DFT results

SiH3SiH2 on Si-terminated tetragonal MoSi2(112) with 4.0 PF3 nm⁻² preadsorbed, 1.24 nm² cell | rev-vdW-DF2 (remark: the surface itself rearranges; the layer rearranges into a lower form than its reference; an adsorbed state may be short-lived; the layer has a lower arrangement that the search missed; the search may have missed a lower arrangement of the layer) | shortest Si(adsorbate)–Si(surface) bond length: 2.38 Å | largest Si-H bond length inside the adsorbate: 1.50 Å | d_Si–Si of the adsorbed species: 2.34 Å